Simulation summary

Formula; Case; Functional; Lowest calculated energy vs. the NN pair (charge +1, separation 3.22 Å) [eV]; Lowest calculated energy vs. the NN pair (charge +1, separation 3.43 Å) [eV]; Lowest calculated energy vs. the NN pair (charge +1, separation 3.56 Å) [eV]; Lowest calculated energy vs. the NN pair (charge +1, separation 3.86 Å) [eV]; Lowest calculated energy vs. the NN pair (charge +1, separation 4.16 Å) [eV]; Lowest calculated energy vs. the NN pair (charge +1, separation 4.33 Å) [eV]
alpha-alumina; complex formed by a lanthanum-for-aluminum substitution and a chlorine-for-oxygen substitution (La_Al–Cl_O); r²SCAN; 0.33; 0.32; 0.70; 0.44; 0.68; 0.82